DFT results

CdZn3Se2Te2 (Cm), (001) plane strained biaxially by +2.4% by HSE06 => longest distance from Cd to its first shell of neighbours 2.833 Å, strain normal to the (001) plane -2.379 %
ZnCd2C3N6 (C2/m), (010) plane strained biaxially by -1% by r2SCAN => longest distance from Cd to its first shell of neighbours 2.363 Å, strain normal to the (010) plane 1.110 %
MgCdSn2P2As2 (P1) by HSE06 => longest distance from Cd to its first shell of neighbours 2.671 Å
Sr4ZnCdBi4 (Cm), (001) plane strained biaxially by +2.4% by r2SCAN => longest distance from Cd to its first shell of neighbours 3.138 Å, strain normal to the (001) plane -3.164 %
Cd2Ag3 (Immm), uniaxial [001] strain of -3% by r2SCAN => longest distance from Cd to its first shell of neighbours 2.995 Å, mean transverse strain 1.143 %
MgCdInBi (Pmmm), uniaxial [001] strain of -2.4% by r2SCAN => longest distance from Cd to its first shell of neighbours 3.419 Å
MgCd5S6 (Cm), (010) plane strained biaxially by -2.4% by r2SCAN => longest distance from Cd to its first shell of neighbours 2.539 Å, strain normal to the (010) plane 2.537 %
CdZn3S4 (Amm2), (001) plane strained biaxially by -1.6% by r2SCAN => longest distance from Cd to its first shell of neighbours 2.488 Å, strain normal to the (001) plane 1.995 %
Cu2CdSiS4 (Pmn21) by r2SCAN => longest distance from Cd to its first shell of neighbours 2.559 Å
CdSn3O4 (Amm2), (001) plane strained biaxially by +2% by r2SCAN+D3(BJ) => longest distance from Cd to its first shell of neighbours 2.269 Å, strain normal to the (001) plane -0.919 %
CdZnSeTe (I212121), at 4 GPa by HSE06 => longest distance from Cd to its first shell of neighbours 2.742 Å, change in volume -6.772 %
Zn3CdO2S2 (C2), (001) plane strained biaxially by +1% by r2SCAN => longest distance from Cd to its first shell of neighbours 2.512 Å, strain normal to the (001) plane -1.196 %
Mg2Cd2Hg2TeS5 (C2), uniaxial [010] strain of +3% by HSE06 => longest distance from Cd to its first shell of neighbours 2.581 Å, mean transverse strain -1.188 %
Cd4SSe3 (Pmn21) by HSE06 => longest distance from Cd to its first shell of neighbours 2.664 Å
Rb2PbCd2Se4 (C2/m), uniaxial [010] strain of +2% by r2SCAN => longest distance from Cd to its first shell of neighbours 2.791 Å, mean transverse strain -0.570 %
CdBe3S3Se (Pmm2), uniaxial [100] strain of +3% by HSE06 => longest distance from Cd to its first shell of neighbours 2.509 Å, mean transverse strain -0.675 %